First-principles data

Q: What does vdW-DF2 give for HNEtMe adsorbed on bare NiAl(110) (adsorbed as the whole molecule, 1.08 per square nanometre)?
A: The minimum N-Al distance between adsorbate N and surface Al is 2.20 angstrom.

Q: What does r2SCAN+rVV10 give for tBuNH2 adsorbed on bare α-Al2O3(0001) (adsorbed as the whole molecule, 0.73 per square nanometre)?
A: The minimum N-Al distance between adsorbate N and surface Al is 1.97 angstrom and the largest change in carbon-nitrogen bond length on adsorption is 0.034 angstrom.